DFT results

half-Heusler TiCoSb in F-43m by r2SCAN's bands fitted to HSE06's (with spin-orbit coupling) -> band gap used in the calculation (HSE06 with spin-orbit coupling) 1.40 eV
skippenite (Bi<sub>2</sub>TeSe<sub>2</sub>) by r2SCAN's bands fitted to HSE06's (with spin-orbit coupling) -> band gap used in the calculation (HSE06 with spin-orbit coupling) 0.19 eV
Te8S in C2, temperature: 600, bands: hse06, carriers: holes, doping: 19 by r2SCAN's bands fitted to HSE06's (with spin-orbit coupling) -> band gap used in the calculation (HSE06 with spin-orbit coupling) 0.92 eV
digallium pentatelluride in No. 36, temperature: 600, bands: hse06, carriers: holes, doping: 19 by r2SCAN's bands fitted to HSE06's (with spin-orbit coupling) -> band gap used in the calculation (HSE06 with spin-orbit coupling) 1.12 eV
BiSbSe<sub>4</sub> in No. 8, temperature: 600, bands: hse06, carriers: electrons, doping: 19 by r2SCAN's bands fitted to HSE06's (with spin-orbit coupling) -> band gap used in the calculation (HSE06 with spin-orbit coupling) 0.90 eV
Ru<sub>2</sub>HfSi in No. 225, temperature: 600, bands: hse06, carriers: holes, doping: 19 by r2SCAN's bands fitted to HSE06's (with spin-orbit coupling) -> band gap used in the calculation (HSE06 with spin-orbit coupling) 0.80 eV
Sn2As3P in Pbam by r2SCAN's bands fitted to HSE06's (with spin-orbit coupling) -> band gap used in the calculation (HSE06 with spin-orbit coupling) 1.05 eV
hexagonal cadmium telluride, temperature: 900, bands: hse06, carriers: electrons, doping: 19 by r2SCAN's bands fitted to HSE06's (with spin-orbit coupling) -> band gap used in the calculation (HSE06 with spin-orbit coupling) 1.26 eV
gallium(III) telluride in No. 9 by r2SCAN's bands fitted to HSE06's (with spin-orbit coupling) -> band gap used in the calculation (HSE06 with spin-orbit coupling) 1.15 eV
ordered Hg<sub>0.5</sub>Zn<sub>0.5</sub>Te in No. 33 by r2SCAN's bands fitted to HSE06's (with spin-orbit coupling) -> band gap used in the calculation (HSE06 with spin-orbit coupling) 0.72 eV
ordered Hg<sub>0.75</sub>Zn<sub>0.25</sub>S in No. 31 by r2SCAN's bands fitted to HSE06's (with spin-orbit coupling) -> band gap used in the calculation (HSE06 with spin-orbit coupling) 1.08 eV
BaCa4Se5 in R-3m, temperature: 300, bands: hse06, carriers: holes, doping: 19 by r2SCAN's bands fitted to HSE06's (with spin-orbit coupling) -> band gap used in the calculation (HSE06 with spin-orbit coupling) 2.53 eV
CaCd2Sb2 in P-3m1, temperature: 600, bands: hse06, carriers: holes, doping: 19 by r2SCAN's bands fitted to HSE06's (with spin-orbit coupling) -> band gap used in the calculation (HSE06 with spin-orbit coupling) 0.56 eV
Zn2AuGaTe4 in I-42m, temperature: 600, bands: hse06, carriers: holes, doping: 19 by r2SCAN's bands fitted to HSE06's (with spin-orbit coupling) -> band gap used in the calculation (HSE06 with spin-orbit coupling) 1.02 eV
K<sub>2</sub>InAlSn<sub>4</sub> in No. 9, temperature: 900, bands: hse06, carriers: electrons, doping: 19 by r2SCAN's bands fitted to HSE06's (with spin-orbit coupling) -> band gap used in the calculation (HSE06 with spin-orbit coupling) 0.82 eV
ordered CdSb<sub>0.25</sub>P<sub>0.75</sub> in No. 7, temperature: 600, bands: hse06, carriers: holes, doping: 19 by r2SCAN's bands fitted to HSE06's (with spin-orbit coupling) -> band gap used in the calculation (HSE06 with spin-orbit coupling) 0.84 eV
Tl2SeS in Fmmm, temperature: 600, bands: hse06, carriers: holes, doping: 19 by r2SCAN's bands fitted to HSE06's (with spin-orbit coupling) -> band gap used in the calculation (HSE06 with spin-orbit coupling) 0.66 eV
La<sub>3</sub>Au<sub>3</sub>Bi<sub>3</sub>As in No. 161, temperature: 900, bands: hse06, carriers: holes, doping: 19 by r2SCAN's bands fitted to HSE06's (with spin-orbit coupling) -> band gap used in the calculation (HSE06 with spin-orbit coupling) 0.56 eV
CdAsP in No. 24, temperature: 600, bands: hse06, carriers: holes, doping: 19 by r2SCAN's bands fitted to HSE06's (with spin-orbit coupling) -> band gap used in the calculation (HSE06 with spin-orbit coupling) 1.17 eV
ordered In<sub>0.5</sub>Ga<sub>0.5</sub>As in No. 122, temperature: 300, bands: hse06, carriers: holes, doping: 19 by r2SCAN's bands fitted to HSE06's (with spin-orbit coupling) -> band gap used in the calculation (HSE06 with spin-orbit coupling) 0.80 eV
InGaTe<sub>5</sub> in No. 82, temperature: 600, bands: hse06, carriers: electrons, doping: 19 by r2SCAN's bands fitted to HSE06's (with spin-orbit coupling) -> band gap used in the calculation (HSE06 with spin-orbit coupling) 1.55 eV
ordered Hg<sub>0.5</sub>Zn<sub>0.5</sub>Se in No. 33, temperature: 600, bands: hse06, carriers: electrons, doping: 19 by r2SCAN's bands fitted to HSE06's (with spin-orbit coupling) -> band gap used in the calculation (HSE06 with spin-orbit coupling) 0.93 eV
beryllium polonide in No. 186, temperature: 300, bands: hse06, carriers: holes, doping: 19 by r2SCAN's bands fitted to HSE06's (with spin-orbit coupling) -> band gap used in the calculation (HSE06 with spin-orbit coupling) 1.52 eV
ordered In<sub>0.25</sub>Ga<sub>0.75</sub>N in No. 8 by r2SCAN's bands fitted to HSE06's (with spin-orbit coupling) -> band gap used in the calculation (HSE06 with spin-orbit coupling) 2.19 eV